Calculated properties

Within MVS, a neutral H<sub>i</sub> center in Ca<sub>6</sub>ZrSe<sub>8</sub> [Fm-3m, #225] (30-atom cell) (remark: doubtful: the moment doesn't fit the electron count, so bands are partly filled on this k-mesh) is found to have a calculated widest gap near the Fermi level of 2.377 eV and a calculated gap between filled and empty levels of 0.000 eV.
Within r2SCAN meta-GGA, a Se<sub>O</sub> center (site 3 of 4) in SnGe<sub>3</sub>O<sub>8</sub> [P2/m, #10] (1 in 32) is found to have a calculated widest gap near the Fermi level of 1.043 eV and a calculated gap between filled and empty levels of 1.043 eV.
Experiment gives Nb2O5 (phase not stated) a band gap of 3.4 eV (n-type). A Ga<sub>Nb</sub> center in diniobium pentoxide (Nb<sub>2</sub>O<sub>5</sub>) [P-1, #2] (1 in 8) was studied in DFT (PBEsol) (remark: doubtful: it relaxed to a cell whose proportions differ from the given one's by over 8%), where its calculated widest gap near the Fermi level equals 1.892 eV and its calculated gap between filled and empty levels equals 0.000 eV.
Measurements on undoped AgGaO2 (α, R-3m) find a band gap of 2.4 eV. A Li<sub>Ag</sub> center in alpha-silver gallate (1 in 7) was studied in DFT (PBEsol), where its calculated widest gap near the Fermi level equals 0.948 eV and its calculated gap between filled and empty levels equals 0.948 eV.
Measurements on undoped CuInTe2 (chalcopyrite, I-42d) find a band gap of 0.96 eV (300 K). Within HSE06 hybrid DFT, a Mo<sub>In</sub> center in copper indium ditelluride (CuInTe<sub>2</sub>) [I-42d, #122] (1 in 8) is found to have a calculated widest gap near the Fermi level of 0.808 eV, a calculated gap between filled and empty levels of 0.808 eV, a net spin moment of the cell of 1 μB and a largest spin moment on one atom of 0.871 μB.
Within HSE06 hybrid DFT, a Ba<sub>K</sub> center in cubic perovskite potassium vanadium trifluoride (1 in 8) (remark: not the ground state; doubtful: the moment doesn't fit the electron count, so bands are partly filled on this k-mesh) is found to have a calculated widest gap near the Fermi level of 2.773 eV, a calculated gap between filled and empty levels of 0.000 eV, a net spin moment of the cell of 24.75 μB and a largest spin moment on one atom of 2.445 μB.
Within MS0, a Mg<sub>Na</sub> center in sodium metagallate (NaGaO<sub>2</sub>) [I-42d, #122] (1 in 8) is found to have a calculated widest gap near the Fermi level of 2.981 eV and a calculated gap between filled and empty levels of 0.000 eV.
A Bi<sub>Mg</sub> center in MgCd<sub>2</sub>HgSe<sub>4</sub> [I-42m, #121] (1 in 4) was studied in HSE06 hybrid DFT, where its calculated widest gap near the Fermi level equals 1.146 eV and its calculated gap between filled and empty levels equals 0.000 eV.